According to r2SCAN, Ag2BeSiSe4 [I-4] has a bulk modulus of 62 GPa.